Simulation summary

Calculations on amorphous Si88Al12 oxynitride with 19% N with r²SCAN (remark: a learned potential made the glass) yield a formation energy of -2.503 eV/atom.